8H-ZnS, under biaxial strain of -3.6% in the (10-10) plane by HSE06 → lowest optical phonon at the zone centre (negative if imaginary) 31.40 cm⁻¹
half-Heusler TiIrSb by MGGAC → electron effective mass 0.68 electron masses
triclinic ordered ZnSi0.75Ge0.25N2 (space group P1, triclinic), P = 3 GPa by PET-MAD-S 1.6 (machine-learned potential) → volume 10.4 Å³ per atom
trigonal InGa4AlAs6 (space group P3m1, trigonal) by PBEsol → bulk modulus 67 GPa
La3YRh4 (space group Cm) by PBEsol → volume 22.0 Å³ per atom
triclinic VCr3SeS5 (space group P1, triclinic) by MACE-MPA-0 (machine-learned potential) (remark: not the ground state) → volume 18.2 Å³ per atom
tetragonal InGa2P3 (space group I-4m2, tetragonal) by r²SCAN → volume 22.0 Å³ per atom
triclinic HgGaAlS3Se (space group P1, triclinic) by HSE06 → calculated smallest direct gap 2.580 eV
orthorhombic Ga2AlP2As (space group Imm2, orthorhombic), under biaxial strain of +3% in the (010) plane by r²SCAN → volume 22.1 Å³ per atom
monoclinic Lu2Te3 (space group P21/m, monoclinic) by vdW-DF → volume 35.8 Å³ per atom
rhombohedral Sn2ZrSe6 (space group R-3, rhombohedral), -3.6% biaxial (0001) strain at constant perpendicular cell length by r2SCAN+D3(BJ) → energy relative to the unstrained cell 29.41 meV/atom, mean in-plane stress, positive in tension -5.364 GPa
tetragonal LiInS2 (space group P-4m2, tetragonal) by PET-OMat-S (machine-learned potential) → lowest optical phonon at the zone centre (negative if imaginary) 95.47 cm⁻¹